{"formula": "FeCl2F2", "sg": "#65", "xc": "r2SCAN+U+rVV10 shifted to the HSE06 gap", "onset of direct absorption at 10 per μm [eV]": 1.82, "efficiency of an ideal solar cell 0.5 μm thick by direct absorption [%]": 26.1}